Task: estimate the r2SCAN result for RbKAu2SeS (space group Amm2) (+0.5% biaxial strain in the (001) plane).
Answer: unit cell dimension a 6.754 Å, cell parameter along the b axis 6.645 Å, length of lattice vector c 8.172 Å, density 5.701 g/cm3, avg. NN distance rNN 2.690 Å and minimum first-shell distance around S 2.319 Å

Q: What does optB88-vdW give for ZrWS2Te2 (space group P3m1)?
A: The density of states within about 0.2 eV of the Fermi energy is 0.428 states/eV per atom.

Q: What does PBEsol give for CuPbGeAs3 (space group P1)?
A: The volume per atom is 24 Å³ per atom.

Q: What does LDA give for ZrNi2Si2 (space group I4/mmm) (remark: doubtful: it includes the strain energy of another functional's geometry)?
A: The formation energy per atom is -0.9 eV atom⁻¹.